[vdW-DF3-opt1] YZrGe (yttrium zirconium germanide), thin film exposing the (100) face, thickness t ≈ 8 Å (ordered-cell indices), La substitution at the outermost Y sites: work function = 3.26 eV
[r²SCAN] Zr-Pt-Zn-Al compound Zr3Pt3ZnAl2, thin film exposing the (010) face, ~12 Å slab cut parallel to {10-10} of the hexagonal parent structure, with Cu occupying the outermost Pt sites: work function = 3.74 eV
[r2SCAN+SOC] MoSi2-type Au2Al [I4/mmm], (101) surface, 9.3 Å film: work function = 4.62 eV
[MS-PBEl] LaRhCuZn [R3m], (11-20) surface, 4.3 Å film: work function = 3.68 eV
[AM05] Cu-Al compound Cu2Al5, thin film exposing the (101) face, slab thickness of about 8 Å: work function = 3.85 eV
[r2SCAN+SOC] La-Rh-In compound LaRhIn2 [Cmcm, #63], (001) surface plane, 15.8 Å thin film: work function = 4.03 eV
[PBEsol] V2Sn [I4/mmm], (101) surface, 6.1 Å film: work function = 3.66 eV
[r2SCAN+rVV10] PtTa2Se6 [C2/m], sheet, 1 layer (remark: doubtful): work function = 5.16 eV
[r2SCAN-L] YRu4P2 (yttrium ruthenium phosphide) [P4_2/mnm, #136], (001) surface plane, 5.6 Å thin film: work function = 4.28 eV
[LDA] Rh-Pt-Ga compound RhPt2Ga2 [P-3m1, #164], (10-10) surface plane, 10.7 Å thin film: work function = 4.96 eV
[r2SCAN+rVV10] Pd4P (palladium phosphide) [I4_1/a, #88], (110) surface plane, 5.4 Å thin film: work function = 4.68 eV
[r²SCAN] Y2SnC (yttrium tin carbide) [P6_3/mmc, #194], (10-10) surface plane, 6.2 Å thin film: work function = 3.46 eV
[PBEsol] Pd3Ti3Ge2Si(10-10) slab [P-62m, #189], 5.7 Å thin film: work function = 3.88 eV
[r2SCAN+rVV10] FeLaCN(100) slab [P4/nmm, #129], 5.4 Å thin film: work function = 2.93 eV
[HSE06] Zr-Ni-Al compound ZrNi5Al4 [P4/mmm, #123], (110) surface plane, 4.1 Å thin film: work function = 4.40 eV
[HSEsol] Y-Ni-In compound Y3NiIn5 [P-62m, #189], (10-10) surface plane, 19.1 Å thin film: work function = 3.78 eV
[HISS] Ru2CoAl3 [P4/nmm], (100) surface, 6.2 Å film (remark: doubtful): work function = 4.88 eV
[SCAN+rVV10] Ti2Si (titanium silicide) [I4/mcm, #140], (100) surface plane, 15.2 Å thin film: work function = 3.05 eV
[PBEsol] Ag6Cu [R-3], (11-20) surface, 3.7 Å film: work function = 4.50 eV
[r²SCAN] Zr-Ir-Co-Zn compound ZrIrCoZn [F-43m, #216], (110) surface plane, 10.8 Å thin film: work function = 4.35 eV
[MS1] Rh-Pt-Bi compound RhPt2Bi4 [C2/m, #12], (001) surface plane, 12.1 Å thin film: work function = 4.23 eV
[vdW-DF-C09] Mn-Ga-Sn compound Mn2Ga2Sn [P-3m1, #164], (0001) surface plane, 9.9 Å thin film: work function = 4.48 eV
[optB88-vdW] Sr-Rh-Ag compound Sr4RhAg [C2/c, #15], (110) surface plane, 14.3 Å thin film: work function = 1.78 eV
[r²SCAN] NbMn4P2 (niobium manganese phosphide) [P4_2/mnm, #136], (001) surface plane, 9.0 Å thin film: work function = 4.47 eV